GaB2As2Sb in Imm2, -0.5% biaxial strain in the (100) plane by PBEsol -> atomic volume 17.4 Å³ per atom
tetragonal ScAuIn$_5$ in P4/mmm, -3% strain along [001], no Poisson relaxation by LDA -> DOS near E$_F$ (about ±0.2 eV) 0.450 states/eV per atom